First-principles data

When a Ga atom (bonded to 4 O; 3.56 Å from the defect) at an O vacancy holding one H (charge -1; as H on metal; the missing O was bonded to 2 In, 1 Ga and 1 Zn; nearest metals In at 1.9 Å, Ga at 1.9 Å, Zn at 2.0 Å, In at 2.7 Å and Ga at 3.6 Å) in amorphous InGaZnO4 (cooled at 270 K/ps) is calculated with LAK on r²SCAN geometries (remark: such values missed their lab check; a learned potential made the glass; it may ionize in a larger cell; metals trap two of the electrons, and in HSE06 such forms are almost never as stable as charge +1), the quadrupole coupling C_Q of ⁷¹Ga is 9.7 MHz.